Simulation summary

α-GaN, iridium interstitial, charge +2, spin 1/2, about Cs symmetry, nucleus: Ga with 4 N at 1.90 to 1.92 Å, 3.49 Å from the atom with the most spin; PBEsol on HSE06 geometries (remark: this charge is never the stable one); ⁶⁹Ga quadrupolar coupling constant CQ: 23.9 MHz; integrated spin magnetization in the atom's Voronoi volume: 0.014 electrons
β-Ga2O3 (space group C2/m, no. 12), arsenic substituting for gallium, charge +1, spin 1/2, on the Ga site with 4 O at a mean 1.84 Å, about Cs symmetry, nucleus: Ga with 6 O at 1.91 to 2.10 Å, 3.52 Å from the atom with the most spin, mean of 2 alike; HSE06 (remark: this charge is never the stable one); ⁶⁹Ga quadrupolar coupling constant CQ: 12.3 MHz; nuclear quadrupole coupling asymmetry η: 0.76; integrated spin magnetization in the atom's Voronoi volume: 0.004 electrons; net s-electron spin within the atom's projector augmented-wave sphere: 0.001 electrons; atomic p spin population ρp (PAW sphere): 0.001 electrons; d-projected spin magnetization within the atom's PAW sphere: 0.002 electrons
wurtzite AlN, complex formed by lithium substituting for aluminum and gallium substituting for aluminum, charge 0, spin 1, about Cs symmetry, nucleus: Ga with 4 N at 1.92 to 1.95 Å, part of the defect, 3.17 Å from the atom with the most spin; r2SCAN on HSE06 geometries; ⁶⁹Ga quadrupolar coupling constant CQ: 12.2 MHz; integrated spin magnetization in the atom's Voronoi volume: -0.005 electrons
InGaZnO4 (space group P2/m, no. 10), complex formed by a zinc vacancy and tungsten substituting for indium, Ga and Zn ordered in rows, charge 0, spin 1/2, on the In site with 6 O at a mean 2.19 Å, about C1 symmetry, nucleus: Ga with 5 O at 1.86 to 2.04 Å, 3.15 Å from the atom with the most spin; PBEsol on HSE06 geometries (remark: sensitive to the k-mesh); ⁶⁹Ga quadrupolar coupling constant CQ: 18.6 MHz; integrated spin magnetization in the atom's Voronoi volume: 0.011 electrons